Simulation summary

Os_Hf in monoclinic hafnia (P21/c, monoclinic) (in the q = -2 charge state) was studied in r2SCAN (remark: such values missed their lab check, which had only other elements; the frozen core may make Hf's shifts 10 to 20% too large), where its Hf 4f initial-state CLS (binding-energy scale, perfect-crystal reference) of one atom at a distance of 2.9 Å from the defect centre equals -0.56 eV, its Hf 4f binding energy shift from the defect-free crystal in the initial-state approximation, for one atom 3.3 Å from the defect centre (lower value of 2 site types at this distance) equals -0.51 eV, its initial-state ΔE_B(Hf 4f) w.r.t. perfect crystal (one atom at r = 3.3 Å from defect center, higher-valued of 2 site types at this r) equals -0.38 eV, its Hf 4f initial-state CLS (binding-energy scale, perfect-crystal reference) of one atom at a distance of 3.4 Å from the defect centre equals -0.41 eV, its Hf 4f binding energy shift from the defect-free crystal in the initial-state approximation, for one atom 3.6 Å from the defect centre (lower value of 2 site types at this distance) equals -0.53 eV and its initial-state ΔE_B(Hf 4f) w.r.t. perfect crystal (one atom at r = 3.6 Å from defect center, higher-valued of 2 site types at this r) equals -0.46 eV.